First-principles data

- tetragonal V4CrMn3 (P4/mmm): DFT-PBEsol (remark: without LO-TO splitting) highest-frequency Γ mode without LO–TO splitting 375 cm-1
- orthorhombic SrGaP (Pnma), Te_P defect, substitution level 1/8: MACE-MPA-0 (machine-learned potential) (remark: doubtful: it relaxed to a cell whose proportions differ from the given one's by over 8%) ΔE_sub -0.14 eV